formula & case & method & remark & shortest bond length between an I atom of the adsorbate and an Cu atom of the surface [Å] & shortest bond length between an B atom of the adsorbate and an Cu atom of the surface [Å] & maximum change in B–I bond length upon adsorption [Å] \\
\hline
BI$_{3}$ on the bare copper (111) surface & associative (non-dissociative) adsorption at 1.14 nm⁻² & r²SCAN+rVV10 & at best metastable, as a reacted form is lower in r2SCAN+rVV10 & 2.75 & 2.15 & 0.298 \\